Calculated properties

Within r²SCAN, Zr3Pd4Sb4 (I-42m) is found to have an electron polaron coupling constant α of 0.162, an electron polaron binding energy of 4.1 meV, an electron polaron effective mass of 0.70 m0 and an average LO phonon energy of 26 meV. MgInAlO₄ (P4₁22) was studied in r²SCAN, where its electron polaron coupling constant α equals 1.35, its electron polaron binding energy equals 110 meV, its electron polaron effective mass equals 0.41 m0, its Fröhlich α (holes) equals 5.34, its E_bind of the hole polaron equals 461 meV and its average LO phonon energy equals 80 meV. Zn2VN3 (Cmc21) was studied in r²SCAN, where its electron polaron coupling constant α equals 0.775, its electron polaron binding energy equals 61 meV, its electron polaron effective mass equals 0.96 m0, its Fröhlich α (holes) equals 0.957, its E_bind of the hole polaron equals 75 meV and its polaronic hole mass equals 1.4 m0. YScGe2O7 (C2) was studied in r²SCAN, where its electron polaron coupling constant α equals 2.04, its electron polaron binding energy equals 141 meV, its electron polaron effective mass equals 0.73 m0, its Fröhlich α (holes) equals 5.03, its E_bind of the hole polaron equals 368 meV and its average LO phonon energy equals 67 meV. (H₃O)₂ZrF₆ (C2/c) was studied in r2SCAN+rVV10 and r2SCAN, where its electron polaron coupling constant α equals 35.8 and its average LO phonon energy equals 80 meV. KInGe2O6 (C2/c) was studied in r²SCAN, where its electron polaron coupling constant α equals 1.59, its electron polaron binding energy equals 101 meV, its electron polaron effective mass equals 0.46 m0 and its average LO phonon energy equals 62 meV. Within r²SCAN, Gd2S3-type yttria is found to have an electron polaron coupling constant α of 2.25, an electron polaron binding energy of 153 meV, an electron polaron effective mass of 1.1 m0 and an average LO phonon energy of 66 meV. Ga₈O₅(BO₄)(BO₃)₃ (Cm) was studied in r²SCAN, where its electron polaron coupling constant α equals 1.89, its electron polaron binding energy equals 146 meV, its electron polaron effective mass equals 0.61 m0, its Fröhlich α (holes) equals 13.8 and its average LO phonon energy equals 75 meV.